Computed values

Si2C [I-4m2], (100) surface, 6.5 Å film by DFT-LDA (remark: doubtful: it includes the strain energy of another functional's geometry) → E_surf 1.8 J m⁻²
Co2 Rb2 Rh1 S4 (110) [Fmmm, No. 69], 9.8 Å film by PET-OMat-S (machine-learned potential) → E_surf 0.7 J m⁻²